Calculated properties

According to HSE06 hybrid DFT, trigonal YGeSbO6 [P312] has a calculated min. direct gap of 5.86 eV, a calculated density of 5.79 g/cm^3 and an energy relative to competing phases of -23 meV per atom.

According to HSE06 hybrid DFT, NaAuS2 [Amm2] has a calculated min. direct gap of 1.72 eV.